First-principles data

Q: What does DFT-PBEsol give for Al3P2As [P3m1]?
A: The CBM effective mass is 0.32 m_e.

Q: What does RPBE give for a two-dimensional (2D) nanosheet of WMoSe₃Te (in-plane uniaxial ε = +1.5%, ⊥ shortest lattice translation, other dimensions kept constant)?
A: The CBM effective mass is 0.46 m_e.

Task: estimate the DFT-PBE result for rhombohedral ZrSn₃S₈ [R-3m, No. 166].
Answer: CBM effective mass 0.48 m_e

Task: estimate the DFT-PBE result for hexagonal InAlN₂ [P-6m2, No. 187].
Answer: CBM effective mass 0.13 m_e

Task: estimate the rev-vdW-DF2 result for orthorhombic GaYBN₃ [Cmcm, No. 63].
Answer: CBM effective mass 0.49 m_e

Q: What does DFT-PBE give for Ge2SbNbO6 [Amm2]?
A: The CBM effective mass is 0.45 m_e.

Task: estimate the DFT-PBEsol result for rhombohedral CaAl₂SnO₆ [R32, No. 155] (at p = 10 GPa).
Answer: CBM effective mass 0.32 m_e

Q: What does PBE+D3(BJ) give for trigonal InGaAlP₃ [P3m1, No. 156] (+2.25% biaxial (11-20) strain at constant perpendicular cell length)?
A: The CBM effective mass is 0.10 m_e.

Task: estimate the DFT-PBEsol result for orthorhombic LaAlZrO₅ [Amm2, No. 38] (at p = 6 GPa).
Answer: CBM effective mass 0.58 m_e

Task: estimate the PBE+D3(BJ) result for rhombohedral In₂SeS [R3m, No. 160].
Answer: CBM effective mass 0.10 m_e

Q: What does mBJ give for rhombohedral Ge₃SiO₈ [R-3, No. 148] (uniaxially strained by +1.6% along [1-100])?
A: The CBM effective mass is 0.28 m_e.

Q: What does DFT (LDA) give for hexagonal PbZnS₂ [P-6m2, No. 187]?
A: The CBM effective mass is 0.56 m_e.